First-principles data

Gd$_{16}$NbSi$_{7}$O$_{40}$ [#1] was studied in r²SCAN (remark: the magnetic order is undecided), where its net magnetic moment μ equals 0.02 μ_B/atom.

Within r2SCAN+U, Ti$_{25}$WO$_{53}$ [#5] is found to have a net magnetic moment μ of 0.00 μ_B/atom.

Within r²SCAN, Li9Ti20N30 [C2/m] is found to have a net magnetic moment μ of 0.00 μ_B/atom.

Sr$_{20}$Ag$_{33}$ [#12] was studied in r2SCAN+rVV10, where its net magnetic moment μ equals 0.00 μ_B/atom.

Within r²SCAN, KBaVO$_{3}$(SeO$_{3}$) [#57] is found to have a net magnetic moment μ of 0.00 μ_B/atom.

ordered CdTe$_{0.25}$Se$_{0.75}$ [#215] was studied in r2SCAN+rVV10, where its net magnetic moment μ equals 0.00 μ_B/atom.

Within r²SCAN, Sc$_{3}$Hf$_{2}$Ge$_{3}$ [#193] is found to have a net magnetic moment μ of 0.00 μ_B/atom.

KTi13Ta3C11O8 [P3m1] was studied in r²SCAN, where its net magnetic moment μ equals 0.00 μ_B/atom.

Within LDA, MgRuSi [#129] is found to have a net magnetic moment μ of 0.00 μ_B/atom.

Within r²SCAN, ordered Ta$_{0.75}$Nb$_{0.25}$Re [#139] is found to have a net magnetic moment μ of 0.00 μ_B/atom.

ordered Mg$_{0.5}$Zn$_{0.5}$Te$_{0.5}$Se$_{0.5}$ [#160] was studied in HSEsol, where its net magnetic moment μ equals 0.00 μ_B/atom.

Within r2SCAN+rVV10, Cs$_{2}$ZrSnTe$_{4}$ [#10] is found to have a net magnetic moment μ of 0.00 μ_B/atom.

Within r²SCAN, Zr$_{9}$Sn$_{4}$C$_{6}$ [#166] is found to have a net magnetic moment μ of 0.00 μ_B/atom.

Within r2SCAN+rVV10, K$_{2}$ReO$_{3}$ [#71] is found to have a net magnetic moment μ of 0.00 μ_B/atom.

Within r²SCAN, wurtzite-stannite Cu$_{2}$HgSiSe$_{4}$ is found to have a net magnetic moment μ of 0.00 μ_B/atom.

ScGeTe [#129] was studied in r2SCAN+rVV10, where its net magnetic moment μ equals 0.00 μ_B/atom.

Within r²SCAN, elemental silicon clathrate VIII is found to have a net magnetic moment μ of 0.00 μ_B/atom.

ScCo$_{3}$C [#221] was studied in r²SCAN, where its net magnetic moment μ equals 0.64 μ_B/atom.

Within r²SCAN, Mg15Ti16RuO48 [R3] is found to have a net magnetic moment μ of 0.00 μ_B/atom.

Cs15Ca16NiI16Br32 [Cm] was studied in r2SCAN0 (remark: the magnetic order is undecided), where its net magnetic moment μ equals 0.01 μ_B/atom.

Hf$_{2}$(CN$_{2}$)N$_{2}$ [#164] was studied in r²SCAN, where its net magnetic moment μ equals 0.00 μ_B/atom.

Within r²SCAN, NdTa$_{3}$O$_{9}$ [#26] (remark: 4f moments left out) is found to have a net magnetic moment μ of 0.00 μ_B/atom.

baria [#129] was studied in r²SCAN, where its net magnetic moment μ equals 0.00 μ_B/atom.

AuTi$_{3}$Cl$_{5}$ [#8] was studied in rev-vdW-DF2, where its net magnetic moment μ equals 0.00 μ_B/atom.